Q: What does r2SCAN give for (100) cleavage through a layer of substitutional Li on Cu sites in copper (Cu) (space group Fm-3m) (3.92 Li atoms/nm² (1 per 4 primitive surface cells), charge-neutral supercell, cleaved between atomic layers 1.79 Å apart) (remark: this method missed its lab check)?
A: The change in relaxed cleavage energy per lithium atom (energy of segregation from the crystal to the cleaved surface, negative means embrittlement) is -0.64 eV and the relaxed (W<sub>sep</sub> − W<sub>sep</sub>,pure)/W<sub>sep</sub>,pure is -11.6 %.